Crystal & Symmetry & Case & Theory & Remark & Result \\
\hline
InGaAl₄N₂P₄ & Cm & - & DFT (PBEsol) & - & orientationally averaged effective hole mass (harmonic average) 0.533 mₑ; arithmetic mean of the Voigt and Reuss shear moduli 52.59 GPa; isotropic Young's modulus in the Voigt–Reuss–Hill (VRH) scheme 134.8 GPa; highest Γ-point phonon frequency of the simulation cell 703.0 cm-1; ΔH_mix relative to InAl₂NP₂ (Imm2) and GaAl₂NP₂ (Imm2) -0.003 meV per atom; ν (Hill average) 0.281 \\
BeTlBr3 & C2/m & - & r2SCAN meta-GGA & - & orientationally averaged effective hole mass (harmonic average) 1.526 mₑ \\
B₂NP & Pmc2₁ & - & HLE17 & - & orientationally averaged effective hole mass (harmonic average) 0.406 mₑ \\
SbSeCl & R-3m & - & r²SCAN+D3(BJ) & - & orientationally averaged effective hole mass (harmonic average) 0.750 mₑ \\
NaLiTa₂S₄ & P3̄m1 & - & mBEEF & - & orientationally averaged effective hole mass (harmonic average) 0.619 mₑ \\
La₂Se₃S & Imm2 & - & N12 & doubtful & orientationally averaged effective hole mass (harmonic average) 0.596 mₑ \\
MgZnCdS2Se & Cc & - & r2SCAN meta-GGA & - & orientationally averaged effective hole mass (harmonic average) 0.520 mₑ; median ħω of optical transitions 6.532 eV; ΔH_mix relative to Mg₂CdS₂Se (Cmc21) and Zn₂CdS₂Se (Cmc21) 3.821 meV per atom \\
AsSCl & P3m1 & - & rVV10 & - & orientationally averaged effective hole mass (harmonic average) 0.961 mₑ; arithmetic mean of the Voigt and Reuss shear moduli 16.50 GPa; isotropic Young's modulus in the Voigt–Reuss–Hill (VRH) scheme 42.36 GPa; stiffness matrix element C11 84.75 GPa; stiffness matrix element C12 31.80 GPa; stiffness matrix element C13 14.37 GPa \\
AlVO₄ & Cmcm & - & WC & - & orientationally averaged effective hole mass (harmonic average) 1.884 mₑ \\
SrPb₂O₂BrCl & P1̄ & - & r²SCAN+rVV10 & - & orientationally averaged effective hole mass (harmonic average) 2.716 mₑ; ΔH_mix relative to SrPb₂O₂Cl₂ (C2/m) and SrPb₂O₂Br₂ (C2/m) 1.713 meV per atom \\
MgZnC2N4 & I212121 & - & HSE06 hybrid DFT & doubtful & orientationally averaged effective hole mass (harmonic average) 2.082 mₑ \\
Mg2Sn2GeO8 & C2/m & - & r2SCAN meta-GGA & - & orientationally averaged effective hole mass (harmonic average) 2.787 mₑ \\
Ga₂Al₃PSb₃As & C2 & - & r2SCAN meta-GGA & - & orientationally averaged effective hole mass (harmonic average) 0.187 mₑ; ΔH_mix relative to Ga₂Al₃PAs₄ (Imm2) and Ga₂Al₃PSb₄ (Imm2) 11.26 meV per atom \\
Be2SnSiSb4 & I-4 & - & HSE06 hybrid DFT & - & orientationally averaged effective hole mass (harmonic average) 0.163 mₑ \\
Zn2Al3InSi2N8 & C2 & - & DFT (PBEsol) & doubtful: it relaxed to a cell whose proportions differ from the given one's by over 8% & orientationally averaged effective hole mass (harmonic average) 0.865 mₑ; ΔH_mix relative to ZnAl₂SiN₄ (I4̄2m) and ZnIn₂SiN₄ (I4̄2m) 14.00 meV per atom \\
B₄AsP₃ & P4̄3m & - & MGGAC & - & orientationally averaged effective hole mass (harmonic average) 0.276 mₑ; median ħω of optical transitions 6.850 eV \\
Zn₃Sn₂SiO₉ & C2 & - & PBEsol+D3 & doubtful & orientationally averaged effective hole mass (harmonic average) 1.859 mₑ \\
In₂Ga₇BN₁₀ & P1 & - & MS0 & - & orientationally averaged effective hole mass (harmonic average) 0.364 mₑ \\
Cd₃Zn₂SSe₄ & R3m & - & DFT (PBEsol) & - & orientationally averaged effective hole mass (harmonic average) 0.244 mₑ \\
Al₃AsSb₂ & I4̄m2 & - & r2SCAN meta-GGA & - & orientationally averaged effective hole mass (harmonic average) 0.220 mₑ \\
MgCd₂S₂Te & P3m1 & - & OFR2 & - & orientationally averaged effective hole mass (harmonic average) 0.275 mₑ \\
Ta2Ir2AlSb & I-42d & - & DFT-LDA & - & orientationally averaged effective hole mass (harmonic average) 0.449 mₑ \\
CdHgZnS3 & C2 & - & r2SCAN meta-GGA & - & orientationally averaged effective hole mass (harmonic average) 0.704 mₑ \\
Ga2Te3Se2 & C2/m & - & HSE06+D3(BJ) & - & orientationally averaged effective hole mass (harmonic average) 0.491 mₑ; arithmetic mean of the Voigt and Reuss shear moduli 20.73 GPa; isotropic Young's modulus in the Voigt–Reuss–Hill (VRH) scheme 49.55 GPa; highest Γ-point phonon frequency of the simulation cell 293.5 cm-1; ν (Hill average) 0.195 \\
ZnScAlSnN4 & Pm & - & DFT (PBEsol) & - & orientationally averaged effective hole mass (harmonic average) 0.438 mₑ; arithmetic mean of the Voigt and Reuss shear moduli 61.51 GPa; isotropic Young's modulus in the Voigt–Reuss–Hill (VRH) scheme 163.1 GPa; highest Γ-point phonon frequency of the simulation cell 683.0 cm-1; ΔH_mix relative to ZnSc₂SnN₄ (Pm) and ZnAl₂SnN₄ (Pm) 18.29 meV per atom; ν (Hill average) 0.326 \\
Ca₄ZnO₅ & I4 & - & DFT-LDA & doubtful & orientationally averaged effective hole mass (harmonic average) 1.087 mₑ \\
CsK₃Sc₄Te₈ & Imm2 & - & BLYP & - & orientationally averaged effective hole mass (harmonic average) 0.357 mₑ \\
RbMgAgTe₂ & I4̄m2 & - & r2SCAN meta-GGA & doubtful & orientationally averaged effective hole mass (harmonic average) 0.904 mₑ \\
CdSbO2Cl & P21/m & - & rev-vdW-DF2 & - & orientationally averaged effective hole mass (harmonic average) 1.146 mₑ \\
WSSe & Pmma & freestanding sheet, 2L & r²SCAN+D3(BJ) & - & orientationally averaged effective hole mass (harmonic average) 1.084 mₑ \\
InGaSe₃ & P2₁/m & freestanding sheet, 2L & r²SCAN+D3(BJ) & - & orientationally averaged effective hole mass (harmonic average) 0.439 mₑ \\
MgPb3S4 & R-3m & - & r2SCAN meta-GGA & - & orientationally averaged effective hole mass (harmonic average) 0.213 mₑ \\